| Crystal | Symmetry | Method | Result |
|---|---|---|---|
| Cu1 Te3 Tl1 U1 | Cmcm, no. 63 | r2SCAN+rVV10 | NN Cu–Te separation 2.61 Å; NN U–Te separation 3.03 Å; NN Tl–Te separation 3.44 Å |
| Cu2 Ni4 Sc1 | I4/mmm, no. 139 | DFT-r2SCAN | shortest Ni–Ni distance 2.35 Å; shortest Cu–Cu distance 2.36 Å; NN Sc–Ni separation 2.59 Å |